Simulation summary

At the PET-OMat-S (machine-learned potential) level, SnSi3 (space group P3m1) (-1% uniaxial strain along [0001]) shows a mean lattice thermal conductivity at 300 K of 38.84 W/(m K), a lattice thermal conductivity across the c axis at 300 K of 44.90 W/(m K), a lattice thermal conductivity along the c axis at 300 K of 26.73 W/(m K) and a mean lattice thermal conductivity at 300 K with a single isotope of each element of 42.87 W/(m K).